First-principles data

[r2SCAN+U] inverse spinel Fe2NiO4 (space group P4_122): cell volume per atom = 10.4 A^3/atom